We ran TPSS on HfZrN2 (P-6m2) and found that its density of states N(E) averaged over approximately E_F ± 0.4 eV is 0.272 states/eV per atom.
When a neutral O interstitial in 2H-TaSe2 (24-atom supercell) is calculated with DFT-PBE, the density of states N(E) averaged over approximately E_F ± 0.4 eV is 0.457 states/eV per atom.
When neutral antisite Ta on the W sublattice in tantalum tungsten silicide TaWSi4 (Cmmm, no. 65) (36-atom supercell) is calculated with r²SCAN+SOC, the density of states N(E) averaged over approximately E_F ± 0.4 eV is 0.225 states/eV per atom.
We ran DFT-PBEsol on cubic PdS2 and found that its density of states N(E) averaged over approximately E_F ± 0.4 eV is 0.568 states/eV per atom.
We ran optB88-vdW on a neutral Y-on-Mg antisite (site 1 of 2) in C14 Mg2Y (P63/mmc) (36-atom cell) and found that its density of states N(E) averaged over approximately E_F ± 0.4 eV is 1.125 states/eV per atom.
When CoPt3Pd8Ni4 (R3m) is calculated with DFT-PBEsol (remark: doubtful), the density of states N(E) averaged over approximately E_F ± 0.4 eV is 1.372 states/eV per atom.
When neutral antisite Ag on the Ni sublattice in 3R-AgNiO2 (R-3m, no. 166) (28-atom supercell) is calculated with DFT-PBE, the density of states N(E) averaged over approximately E_F ± 0.4 eV is 0.498 states/eV per atom, the spin polarization near E_F is 52.33 %, the total spin moment per cell is 3.913 μB and the maximum local spin moment is 0.620 μB.
When a neutral vacancy on the Al sublattice in intermetallic CoCuAl2 (P4/mmm, no. 123) (32-atom supercell) is calculated with DFT (r2SCAN), the density of states N(E) averaged over approximately E_F ± 0.4 eV is 0.422 states/eV per atom.
We ran rVV10 on Mo2V2SeTe7 (P3m1) and found that its density of states N(E) averaged over approximately E_F ± 0.4 eV is 0.398 states/eV per atom, its spin polarization near E_F is -9.95 % and its maximum local spin moment is 0.950 μB.
When Sb substituting for Se in Cu2OSe (C2) (1 in 8) is calculated with DFT (LDA), the density of states N(E) averaged over approximately E_F ± 0.4 eV is 0.383 states/eV per atom.
When substitutional As on the Se site (next to 3 Mo) in tantalum molybdenum selenide TaMoSe4 (P-6m2, no. 187) (1 out of 16) is calculated with PBE+D3(BJ), the density of states N(E) averaged over approximately E_F ± 0.4 eV is 0.453 states/eV per atom.
When neutral antisite Zr on the Hf sublattice in hafnium zirconium titanium nitride HfZrTiN3 (P3m1, no. 156) (24-atom supercell) is calculated with optB88-vdW, the density of states N(E) averaged over approximately E_F ± 0.4 eV is 0.350 states/eV per atom.
When substitutional Se on the P site in PbSnPCl (R3m, no. 160) (1 out of 7) is calculated with r²SCAN+rVV10, the density of states N(E) averaged over approximately E_F ± 0.4 eV is 0.136 states/eV per atom.
We ran DFT-PBEsol on a freestanding sheet of VSnSe3S (remark: doubtful: the average over energy may be far from the value at the Fermi level itself, and can even change the other way) and found that its density of states N(E) averaged over approximately E_F ± 0.4 eV is 0.475 states/eV per atom.
When LaPt2Si2 (P4/nmm) is calculated with DFT-PBE, the density of states N(E) averaged over approximately E_F ± 0.4 eV is 0.488 states/eV per atom.
When ordered Mo0.75W0.25Si2 (Immm, no. 71) is calculated with rSCAN, the density of states N(E) averaged over approximately E_F ± 0.4 eV is 0.101 states/eV per atom.